DFT results

With a search for surface states (r²SCAN+rVV10), we obtain for TlGaTe2 (#140) (remark: may differ on a face or cut of like energy) a calculated extent of unoccupied surface states into the band gap of 0.00 eV, a calculated extension of filled surface states into the gap from the valence band edge of 0.00 eV and a calculated combined extension of occupied and unoccupied surface states into the gap of 0.00 eV.
With r²SCAN, we obtain for a (0 2 1) slab of Hf3S (#63) a surface energy per unit area of 1.78 J m⁻².